Computed values

According to r2SCAN+rVV10, the etch step Br2(g) → Br (on 1 Hf and 1 O) + Br (on 2 Hf) (Br2 breaking its Br-Br bond) on m-HfO2(-111), clean surface (in-plane supercell area: 1.31 nm2) (remark: not checked against measurements) has an E_ads before reaction (negative = bound) of -0.90 eV and a reaction energy from the separated reactants to the product of -1.17 eV.